{"compound": "hydroxylated bixbyite In2O3(111), with 3.4 bridging OH per nm²", "system": "Hf atom (in C8H25HfN4; bonded to 4 N, and to 2 O of the surface) of reacted Hf(NMe2)4 (turned into C8H25HfN4 (with H from the slab, on In and O)), coverage 0.56 per nm²", "method": "r²SCAN+rVV10", "remark": "other products may be lower", "shortest Hf–N bond length [Å]": 2.07, "distance from Hf to its farthest bonded N neighbor [Å]": 2.35, "shortest adsorbate–surface Hf–O distance [Å]": 2.18, "distance from Hf to the farthest surface O atom bonded to it [Å]": 2.22, "height h above the top non-H atom of the adsorbate-free slab [Å]": 1.5}
{"compound": "free-standing (1̄11) slab of monoclinic (P21/c) ZrO₂ with 6 cation layers", "system": "bare, doped with 1 La for Zr and 1 F for O per 44 Å² cell, dopants in the second cation layer", "method": "r²SCAN on r²SCAN+rVV10 geometries", "remark": "the same calculation in r2SCAN+rVV10 missed its lab check", "energy of segregation from the slab's innermost layers (negative when energetically favourable) [eV per La]": -0.133}
{"compound": "CH₃CCH₂* → CH₂CCH₂* + H* on the Al-terminated NiAl(100) surface", "method": "r²SCAN+rVV10//rev-vdW-DF2", "remark": "not checked against measurements", "ΔrE for separately adsorbed species [eV]": -0.47}
{"compound": "AlN", "space_group": "P63mc", "system": "ordered alloy with Te on 1 of 8 N sites, wurtzite structure, neutral Al8N7Te cell of symmetry P3m1, in tension along [0001], other stresses relaxed", "method": "PBEsol", "remark": "not checked against measurements; the structure may change to another form before the highest stress; earlier instabilities weren't tested; the guest probably rearranges at a first, lower peak", "ideal tensile strength (a later, higher peak of the true stress) [GPa]": 23.7}
{"compound": "aqueous [WF(OH)3(H2O)2]", "system": "distorted octahedral, triplet", "method": "ωB97M-V/SMD//B3LYP-D4 with no outer waters", "WBI(W–F)": 0.55, "lowest W–OH Wiberg bond index": 0.73, "maximum W–OH Wiberg bond index": 0.83, "lowest W–OH2 Wiberg bond index": 0.25, "greatest W–Ow Wiberg index among the water ligands": 0.32}
{"compound": "gaseous FeBr(CO)3", "system": "name: bromotricarbonyliron", "method": "CCSD(T)//ωB97X-D3(BJ)", "remark": "not checked against measurements; a ground state's spin is unsure", "ionisation energy (vertical) [eV]": 8.58, "vertical electron affinity (VEA) [eV]": 1.53}
{"compound": "fluorinated m-HfO₂(1̄11) slab with 18.3 F atoms per nm² of surface", "system": "N atom (bonded to 2 C and Zr, and to Hf of the surface; one of 2 alike) of intact adsorbed Zr(NMe2)4, coverage 0.76 per nm²", "method": "PBEsol ΔSCF on r²SCAN+rVV10 geometries", "remark": "not checked against measurements; the surface is metastable, as it has a lower form; a bond of the surface opens", "N 1s CLS (reference: N coordinated to 2 C and 1 Zr in a free Zr(NMe2)4 molecule) [eV]": 1.94}
{"compound": "clean Ir(111)", "system": "band of the rock of CH2 bonded to C and Ir (mixed with the rock of CH3 bonded to C; one mode per cell) at the reacting site after the step ZnEt2 → ZnEt* + Et*, 1.0 nm² cell", "method": "r²SCAN+rVV10", "remark": "such values missed their lab check in r2SCAN+rVV10; noisy force constants; the product may have lower forms", "harmonic normal-mode frequency [cm^-1]": 664, "harmonic wavenumber after deuteration (H → D) [cm^-1]": 496}
{"compound": "Al(CH₃)₂Cl adsorbed on Cl-precovered (10.0 nm⁻²) Al-terminated Al₃Ti(110)", "system": "1.4 nm² cell", "method": "r²SCAN+rVV10//rev-vdW-DF2", "remark": "the same calculation in rev-vdW-DF2 missed its lab check on clean surfaces; the surface itself rearranges; the layer rearranges into a lower form than its reference; an adsorbed state may be short-lived; may include a further rebuilding of the surface", "chemisorption or physisorption energy (negative if bound) [eV]": 2.54}
{"compound": "bare Pt(111)", "system": "Si atom (in SiH; bonded to H, and to 3 Pt of the surface) of reacted SiH2I2 (split into SiH (on Pt), H (on Pt) and 2 × I (on Pt)), coverage 0.94 per nm²", "method": "r²SCAN ΔSCF on r²SCAN+rVV10 geometries", "remark": "its lab check passed, but had no case like this; other products may be lower", "Si 2p3/2 binding energy (referenced to the Fermi level, calibrated to one measured line) [eV]": 99.61}
{"compound": "AlClI₂* → AlClI* + I* on the Al-terminated Ni₂Al₃(101̄1) surface", "method": "rev-vdW-DF2", "remark": "this method puts whole depositions too far uphill", "ΔrE for separately adsorbed species [eV]": -0.07}
{"compound": "amorphous SiO2 with 4.1 Si-CH3 per nm²", "system": "surface O atom (bonded to Si; 4.1 Å below the adsorbate-free surface's top heavy atom) beside intact adsorbed OH, coverage 0.69 per nm²", "method": "r²SCAN+rVV10", "remark": "one small patch, and a learned potential made the glass; at best metastable, as a reacted form is lower; a bond of the surface opens", "O-Si bond distance [Å]": 1.65}
{"compound": "(100) surface of AgCl", "system": "reaction Ag(C2H5)* → Ag vacancy + Ag(C2H5)(g) at a top Ag atom (originally bonded to 4 Cl), 1.81 nm² cell", "method": "RPBE//r²SCAN+rVV10", "remark": "not checked against measurements; a state may be metastable; the whole slab distorted, so it may not be the real surface", "energy required for desorption of the etch product [eV]": 0.81}
{"compound": "Si dangling bond back-bonded to three N atoms near the interface of Si₃N₄ on the polar faces of Al₀.₂₅Ga₀.₇₅N", "system": "5.1 Å into the amorphous Si3N4 from interface 2, the N face, (000-1), of Al0.25Ga0.75N against Si3N4, total charge 0, reaction: Si• + NH3 → Si-NH2 + H", "method": "r2SCAN", "remark": "one path at one site in one model; the bonds that change differ from those named; only H's modes are counted, with one too many at the saddle; not checked against measurements", "ΔE_ZPE‡ (forward, H) [eV]": -0.208, "zero-point correction to the forward migration or reaction barrier for ²H [eV]": -0.147, "ΔZPE‡_rev (H) [eV]": 0.054, "ΔZPE of the reverse barrier with deuterium [eV]": 0.038, "zero-point vibrational energy (ZPVE) correction to the energy of reaction, with H [eV]": -0.262, "ZPE(final state) − ZPE(initial state), D isotope [eV]": -0.186}
{"compound": "restructured a-Si₃N₄ with NH₂ and NH", "system": "one impact of a neutral 25 eV He atom, incident along the normal, on a line that passes 1.12 Å from N 4.2 Å below the top and 0.41 Å from Si 5.2 Å below the top, slab at 0 K, at the moment of the greatest force on the projectile", "method": "PBEsol on r²SCAN geometries", "remark": "not checked against measurements; the pseudopotentials make the closest collision's repulsion too low; one trajectory, not a mean; a learned potential made the glass", "potential energy referenced to the undisturbed surface and a distant projectile [eV]": 13.83}
{"compound": "amorphous indium zinc oxide with an atomic In:Zn ratio of 5:1", "system": "In atom (bonded to 6 O at 2.12 to 2.37 Å) (the higher in coupling of 2 such), defect-free, quenched sample 4", "method": "LAK on r²SCAN geometries", "remark": "such values missed their lab check, which had only other elements; a learned potential made the glass", "¹¹⁵In nuclear quadrupole coupling constant (C_Q) [MHz]": 82}